{"formula": "4L GaSe (AbbA BccB CaaC BccB stacking)", "case": "stacking notation starts at the bottom, capitals mark anions", "xc": "rev-vdW-DF2 with spin-orbit coupling", "remark": "not checked against measurements", "wavefunction weight on layer 1 from the bottom at the conduction band edge E_c [%]": 22, "wavefunction weight on layer 2 from the bottom at the conduction band edge E_c [%]": 29, "wavefunction weight on layer 3 from the bottom at the conduction band edge E_c [%]": 28, "wavefunction weight on layer 4 from the bottom at the conduction band edge E_c [%]": 20}
{"formula": "4L GaS (AbbA/CaaC/AbbA/BaaB)", "case": "stacking notation starts at the bottom, capitals mark anions", "xc": "HSE06 on r2SCAN+rVV10 geometries", "remark": "not checked against measurements", "wavefunction weight on layer 1 from the bottom at the conduction band edge E_c [%]": 4, "wavefunction weight on layer 2 from the bottom at the conduction band edge E_c [%]": 26, "wavefunction weight on layer 3 from the bottom at the conduction band edge E_c [%]": 46, "wavefunction weight on layer 4 from the bottom at the conduction band edge E_c [%]": 24}